{"formula": "dissociation of [WO2(OH)(H2O)3]⁺ into [WO2(OH)2(H2O)2] and H⁺ in aqueous solution", "xc": "PBE0-D3(BJ)/SMD//B3LYP-D4 with no outer waters and a literature proton hydration energy", "remark": "the same calculation in ωB97M-V/SMD missed its lab check; the method's mean absolute error on like measurements is 4.1 log units", "−log₁₀ Ka (T = 25 °C)": -4.9}
{"formula": "the aqueous equilibrium [Bi(NH3)2(H2O)6]³⁺ ⇌ [Bi(NH3)2(OH)(H2O)3]²⁺ + 2 H2O + H⁺", "xc": "ωB97M-V/SMD//B3LYP-D4 with no outer waters and a literature proton hydration energy", "remark": "this method missed its lab check; the method's mean absolute error on like measurements is 4.1 log units", "−log₁₀ Ka (T = 25 °C)": -4.9, "ΔG° of reaction at 25 °C [kJ mol⁻¹]": -27.8}
{"formula": "aqueous-phase deprotonation step [Cu(C2H4NO2)(H2O)] → [Cu(C2H4NO2)(OH)]⁻ + H⁺", "case": "ligand, in any protonation state: glycinate", "xc": "PBE0-D3(BJ)/SMD//B3LYP-D4 with 12 explicit outer waters", "remark": "the same calculation in ωB97M-V/SMD missed its lab check; the method's mean absolute error on like measurements is 2.2 log units", "−log₁₀ Ka (T = 25 °C)": 7.7}
{"formula": "aqueous equilibrium [Zr(OH)(H2O)6]³⁺ + H2O ⇌ [Zr(OH)2(H2O)6]²⁺ + H⁺", "xc": "ωB97M-V/C-PCM//B3LYP-D4 with no outer waters and a literature proton hydration energy", "remark": "the same calculation in ωB97M-V/SMD missed its lab check", "−log₁₀ Ka (T = 25 °C)": -12.3}
{"formula": "the aqueous equilibrium [Ru(OH)(H2O)5]⁺ ⇌ [Ru(OH)2(H2O)4] + H⁺", "xc": "ωB97M-V/C-PCM//B3LYP-D4 with no outer waters and a literature proton hydration energy", "remark": "the same calculation in ωB97M-V/SMD missed its lab check", "−log₁₀ Ka (T = 25 °C)": 12.2}
{"formula": "aqueous equilibrium [Ce(OH)(H2O)7]³⁺ ⇌ [CeO(H2O)6]²⁺ + H2O + H⁺", "xc": "LC-ωPBE-D3(BJ)/SMD//B3LYP-D4 with no outer waters and a literature proton hydration energy", "remark": "the same calculation in ωB97M-V/SMD missed its lab check; the method's mean absolute error on like measurements is 4.1 log units", "−log₁₀ Ka (T = 25 °C)": -8.3}
{"formula": "aqueous ionization of [Cu(C2HO4)(H2O)5]⁺ to [Cu(C2O4)(H2O)4] and H⁺ accompanied by H2O loss", "case": "ligand, in any protonation state: oxalate", "xc": "LC-ωPBE-D3(BJ)/SMD//B3LYP-D4 with no outer waters and a literature proton hydration energy", "remark": "the same calculation in ωB97M-V/SMD missed its lab check; the method's mean absolute error on like measurements is 4.1 log units", "−log₁₀ Ka (T = 25 °C)": -4.4}
{"formula": "aqueous-phase deprotonation step [Te(OH)6] → [TeO(OH)5]⁻ + H⁺", "xc": "ωB97M-V/SMD//B3LYP-D4 with no outer waters and a literature proton hydration energy", "remark": "this method missed its lab check; the method's mean absolute error on like measurements is 4.1 log units", "−log₁₀ Ka (T = 25 °C)": 7.5, "ΔG° of reaction at 25 °C [kJ mol⁻¹]": 42.7}